DFT results

the reaction CH2CHCHCHO* → CH2CHCHCO* + H* on Rh(111) by r2SCAN+rVV10//rev-vdW-DF2 (remark: the same calculation in rev-vdW-DF2 missed its lab check; the slab's lower magnetic state isn't used) => barrier height from the adsorbed reactant to the transition state 0.28 eV
HCOOH* → COOH* + H* on Ir(111) by RPBE//rev-vdW-DF2 => barrier height from the adsorbed reactant to the transition state 0.82 eV, E_a,app (from the gas-phase reactant) 0.76 eV
the reaction RuO(hfac)* → RuO* + hfac* on Ru(0001), hfac: hexafluoroacetylacetonate by r2SCAN+rVV10//rev-vdW-DF2 (remark: the same calculation in rev-vdW-DF2 missed its lab check) => barrier height from the adsorbed reactant to the transition state 0.81 eV
NH3* → NH2* + H* on Mo(110) by r2SCAN+rVV10//rev-vdW-DF2 (remark: the same calculation in rev-vdW-DF2 missed its lab check) => barrier height from the adsorbed reactant to the transition state 0.78 eV, E_a,app (from the gas-phase reactant) -0.44 eV
the reaction NH3* → NH2* + H* on Ru/Si-terminated CsCl-type RuSi(110) by rev-vdW-DF2 (remark: this method missed its lab check) => barrier height from the adsorbed reactant to the transition state 1.44 eV, E_a,app (from the gas-phase reactant) 0.45 eV
reaction tmm* → CH2C(CH)CH2* + H* on Mo/N-terminated β-Mo2N(001), tmm: trimethylenemethane by optB88-vdW//rev-vdW-DF2 (remark: the same calculation in rev-vdW-DF2 missed its lab check; the program warned about an electronic state) => barrier height from the adsorbed reactant to the transition state 0.67 eV
the reaction SiHN(C(CH3)(NCH3))(CH3)* → SiN(C(CH3)(NCH3))(CH3)* + H* on Si-terminated IrSi(011) (axes b < a < c) by r2SCAN+rVV10//rev-vdW-DF2 (remark: the same calculation in rev-vdW-DF2 missed its lab check) => barrier height from the adsorbed reactant to the transition state 0.68 eV
the reaction CH3N(CH2)CH3* → N(CH3)2* + CH2* on Al-terminated γ-TiAl(110) by RPBE//rev-vdW-DF2 => barrier height from the adsorbed reactant to the transition state 0.91 eV
reaction Al(CH3)(Cp)* → Al(Cp)* + CH3* on Al/Rh-terminated RhAl(110) by rev-vdW-DF2 (remark: this method missed its lab check) => barrier height from the adsorbed reactant to the transition state 1.19 eV
CHOH(a) → CH(a) + OH(a), CoSi2(110), Co/Si termination by r2SCAN+rVV10//rev-vdW-DF2 (remark: the same calculation in rev-vdW-DF2 missed its lab check) => barrier height from the adsorbed reactant to the transition state 0.60 eV
*SiClI2 → *SiClI + *I on the Ni/Si-terminated NiSi(111) facet by optB88-vdW//rev-vdW-DF2 (remark: the same calculation in rev-vdW-DF2 missed its lab check) => barrier height from the adsorbed reactant to the transition state 0.05 eV
loss of one H atom from adsorbed CH3CHC to the surface, forming CH2CHC* and H*, on Si-terminated TiSi2 (C54) (111) by rev-vdW-DF2 (remark: this method missed its lab check) => barrier height from the adsorbed reactant to the transition state 1.26 eV
*RuH(PF3)2 → *RuH(PF3) + *PF3 on the Al-terminated (100) facet of RuAl by rev-vdW-DF2 (remark: this method missed its lab check; only an estimate, as no saddle converged) => barrier height from the adsorbed reactant to the transition state 1.99 eV
*CH3CCHCCH3 → *CH3CCHCCH2 + *H on the Al/Ni-terminated NiAl(110) facet by RPBE//rev-vdW-DF2 => barrier height from the adsorbed reactant to the transition state 0.58 eV
the reaction OCCHCO* → CHCO* + CO* on Co(0001) by rev-vdW-DF2 (remark: this method missed its lab check) => barrier height from the adsorbed reactant to the transition state 0.45 eV
the reaction AlH(CH3)Cl* → Al(CH3)Cl* + H* on Al-terminated θ-CuAl2(001) by r2SCAN+rVV10//rev-vdW-DF2 (remark: the same calculation in rev-vdW-DF2 missed its lab check) => barrier height from the adsorbed reactant to the transition state 0.70 eV, E_a,app (from the gas-phase reactant) -1.25 eV
the reaction CHCHCH* → CHCHC* + H* on Si-terminated tetragonal WSi2(112) by RPBE//rev-vdW-DF2 => barrier height from the adsorbed reactant to the transition state 0.87 eV
*Ti(NH)F → *Ti(NH) + *F on the N/Ti-terminated TiN(100) facet by rev-vdW-DF2 (remark: this method missed its lab check) => barrier height from the adsorbed reactant to the transition state 2.07 eV
reaction Ni(iPr-dad)* → Ni* + iPr-dad* on Si-terminated NiSi2(111), iPr-dad: 1,4-diisopropyl-1,4-diazabutadiene by rev-vdW-DF2 (remark: this method missed its lab check; the saddle has no imaginary mode on a rigid slab; the barrier may be too low, as DFT didn't follow the whole path) => barrier height from the adsorbed reactant to the transition state 0.65 eV
splitting of chemisorbed SiBr3I into adsorbed SiBr2I and a bromine adatom on Si-terminated MoSi2(112) with the tetragonal structure by r2SCAN+rVV10//rev-vdW-DF2 (remark: the same calculation in rev-vdW-DF2 missed its lab check; an adsorbate has partly split) => barrier height from the adsorbed reactant to the transition state 0.15 eV
the reaction SiBrCl* → SiCl* + Br* on Si-terminated Mo3Si(110) by r2SCAN+rVV10//rev-vdW-DF2 (remark: the same calculation in rev-vdW-DF2 missed its lab check) => barrier height from the adsorbed reactant to the transition state 0.34 eV
the reaction Si(CH3)(N(C(CH3)(NCH3))(CH3))* → Me-amd* + SiCH3* on Cu(111), Me-amd: N,N'-dimethylacetamidinate by r2SCAN+rVV10//rev-vdW-DF2 (remark: the same calculation in rev-vdW-DF2 missed its lab check) => barrier height from the adsorbed reactant to the transition state 0.40 eV